Computed values

With HSE06 hybrid DFT, we obtain for V_N defect in the interface region of SiO2 on GaN(1-100) (0.5 Å into the GaN from interface 1, at a site bonded to 3 Ga + 1 Si) (remark: one site in one model; the carrier is trapped on other atoms nearby) a net spin polarization N↑ − N↓ in charge state 0 of 1 Bohr magnetons, a d_min(Ga–Ga) across the vacancy, q = 0 of 2.60 Å and a max. Hirshfeld spin per atom (Ga, q = 0) of 0.55 Bohr magnetons.
Calculations on substitutional Rh (RhC) in cubic diamond (carbon) (charge 0, spin 1/2, about C3v symmetry, nucleus: C with 4 C at 1.52 to 1.55 Å, 5.44 Å from the atom with the most spin, mean of 3 alike) with r2SCAN on HSE06 geometries (remark: in a test radical the isotropic part was over 25% off the all-electron value) yield an isotropic ¹³C hyperfine coupling constant of 12.8 MHz and an anisotropic ¹³C HFC A_aniso (A∥ = A_iso + 2A_aniso) of 1.18 MHz.
Calculations on the wet-chemical oxidation of the Ge-H bond in a Ge(SiH3)2(OH)-H cluster representing SiGe by aqueous HO2⁻ (3 further explicit waters, etchant at 1 mol/L, an alternative to the lowest path found, multistep oxidation) with ωB97M-V/C-PCM//B3LYP-D4 (remark: this method missed its lab check; rough, as a constrained structure stands in for a saddle; probably too high, as this functional overestimates saddles with a long O-O bond; ωB97M-V's barriers for Ge and SiGe are far above those from measured etch rates) yield a Gibbs free energy barrier at 25 °C (largest rise from the reactants or any preceding minimum) of 113.8 kJ mol⁻¹.
With r2SCAN meta-GGA, we obtain for P on Se's site in zinc-blende ZnSe (F-43m) (charge -1, Td symmetry, atom: the defect's P, with 4 Zn as neighbours) a largest eigenvalue of the on-site force-constant matrix (all other atoms held fixed) of 12.8 eV/Å², a self-force constant along the middle principal axis with the rest of the lattice frozen of 12.8 eV/Å² and a lowest eigenvalue of the single-atom Hessian (all other atoms frozen) of 12.8 eV/Å².
With HSE06 hybrid DFT, we obtain for P incorporated on the Si sublattice (PSi) in sinoite (disilicon dinitride oxide) (net spin 0 μB at charge +1 and 1 μB at charge 0) (remark: one charge is never the lowest (negative U); from an extrapolated curve; such values missed their lab check) a lattice relaxation energy in charge state 0, starting from the relaxed structure of charge state +1 of 2.31 eV and a Huang–Rhys factor S for relaxation in charge state 0 from the geometry of charge state +1 of 44.
With RPBE ΔSCF on r2SCAN+rVV10 geometries, we obtain for a surface Rh atom (bonded to 9 Rh, and to W of the adsorbate; level with the adsorbate-free surface's top heavy atom) beside intact adsorbed WOCl4 on bare Rh(111) slab (coverage 1.01 per nm²) (remark: its lab check passed, but had no case like this; partly dissociated, with a bond stretched by over 18%; at best metastable, as a reacted form is lower) a BE(Rh 3d5/2) relative to the Fermi edge with single-line experimental calibration of 307.10 eV and a Rh 3d5/2 binding energy shift relative to the substrate peak of -0.12 eV.
Calculations on Ga incorporated on the Si sublattice adjacent to the Cu interstitial (Ga(Si)–Cu(i)) in α-quartz silicon(IV) oxide (charge -1, spin 1/2, about C1 symmetry, nucleus: Si with 4 O at 1.64 to 1.72 Å and 1 Cu at 2.34 Å, 2.34 Å from the atom with the most spin) with PBEsol on HSE06 geometries (remark: this charge is never the stable one) yield a spin density integrated over the atom's Voronoi cell of 0.159 electrons.
Calculations on an intermediate of the gas-phase oxidative addition Ir(Me-amd)(CO) + CH4 → IrH(Me-amd)(CH3)(CO) (singlet, with both the old and the new bonds; Me-amd: N,N'-dimethylacetamidinate) with ωB97X-D3(BJ) yield an entropy minus the summed entropies of the isolated reactants, all at 1 bar and 298 K of -138.3 J/(mol K) and a sum of Hirshfeld charges on the atoms of the first reactant of -0.10 e.
Calculations on a single Ag adatom on W(211) with RPBE (remark: the same calculation in r2SCAN+rVV10 missed its lab check on barriers) yield an adatom migration barrier for hopping in the most favourable direction of 0.208 eV and a surface migration energy by the hopping mechanism, second easiest direction of 0.455 eV.
With harmonic transition-state theory on rev-vdW-DF2, we obtain for the elementary step CH3CH(CH3)OH* + * → CH3CH(CH3)O* + H* on Pt(111) (remark: this method missed its lab check on barriers) a lg(k_fwd/s⁻¹) at 200 °C of 5.4, a lg(k_fwd/s⁻¹) at 300 °C of 6.5, a lg(k_fwd/s⁻¹) at 400 °C of 7.4, a log10 of the site-normalized backward rate constant in s⁻¹ at unit coverages, 300 °C of 9.3 and a log₁₀ of the surface reaction probability per collision from the gas phase at 300 °C of -3.8.
Calculations on an ordered monolayer of the thiol C7H8S (R-SH → RS* + ½ H2, R = benzyl) on clean RuAl(110) surface (3.19 molecules per nm², 2 per cell) with BEEF-vdW on rev-vdW-DF2 geometries (remark: this kind of calculation missed its lab check; r2SCAN+rVV10's magnetism here may be an artefact; such changes were mostly too negative; a ring has leant over, and binds through its carbons) yield a work function change upon coating of -1.24 eV.
Calculations on the reaction Ru(cod)(CO)3(g) + 9/16 chd(g) → Ru(s) + 0.9062 cod(g) + 15/16 C6H6(g) + 3/2 CO2(g) (chd: 1,3-cyclohexadiene, cod: 1,5-cyclooctadiene) with rev-vdW-DF2 (remark: this method missed its lab check, putting depositions too far uphill) yield a ΔEel for the reaction of -1.20 eV, a reaction Gibbs energy at 200 °C with all gaseous species at partial pressures of 1 bar of -2.30 eV, a reaction Gibbs energy at 300 °C with all gaseous species at partial pressures of 1 bar of -2.52 eV and a reaction Gibbs energy at 400 °C with all gaseous species at partial pressures of 1 bar of -2.73 eV.
Calculations on an O atom (bonded to 1 In, 1 Ga and 1 Zn; to 1 In and 2 Ga without the defect; 3.28 Å from the defect) at interstitial H (charge -1; as a hydroxyl; nearest metals Ga at 2.4 Å, Ga at 2.7 Å, Ga at 2.7 Å, Zn at 2.7 Å and Zn at 2.7 Å) in non-crystalline In–Ga–Zn oxide with [In]:[Ga]:[Zn] = 1:3:2 with r2SCAN meta-GGA (remark: such values missed their lab check; a learned potential made the glass; metals trap two of the electrons, and in HSE06 such forms are almost never as stable as charge +1; includes a lasting rearrangement of the glass) yield a nuclear quadrupole coupling constant C_Q of ¹⁷O of 3.95 MHz and an asymmetry ηQ of the quadrupole coupling tensor of 0.39.
With HSE06 hybrid DFT, we obtain for Pd incorporated on the Si sublattice (PdSi) in zircon-type ZrSiO4 a PL FWHM (300 K, hole capture, initial charge -2) of 0.67 eV.
Calculations on the reaction O-H* + ZnEt2 → O-ZnEt* + C2H6 (first ligand exchange) on hydroxylated monoclinic ZrO2(001), with 7.5 bridging OH per nm² (1.07 nm² cell) with HSE06-D3(BJ)//r2SCAN+rVV10 (remark: not checked against measurements) yield an E(pre-reaction complex) − E(surface) − E(gas-phase reactant) of -1.21 eV, a reaction energy after byproduct desorption, relative to the separated reactants of -2.09 eV, an E(separated products) − E(separated reactants) at the best site found of -2.14 eV, an energy of the adsorbed products relative to the separated reactants, prior to desorption of -2.30 eV and a desorption energy of the gas-phase product of 0.21 eV.
With rev-vdW-DF2, we obtain for the reaction of adsorbed SiH4 with adsorbed F to form adsorbed SiH3 and HF on the Si-terminated (210) surface of HfSi (lattice constants b < c < a) (remark: this method missed its lab check) an activation barrier with respect to the separately adsorbed reactants of 1.71 eV.